Simulation summary

Task: estimate the PBE0-D3(BJ) result for the gas-phase reaction PtCl2(cod) → PtCl2 + cod (cod: 1,5-cyclooctadiene).
Answer: shortest Pt-C distance to the leaving ligand in the reactant 2.140 angstrom, maximum Pt-C distance to the leaving ligand in the reactant 2.153 angstrom, total Wiberg-Mayer bond order to the leaving ligand 1.71, Q_Bader(L), L = leaving ligand, reactant geometry 0.35 e and vertical electronic dissociation energy (unrelaxed fragments) 571 kJ/mol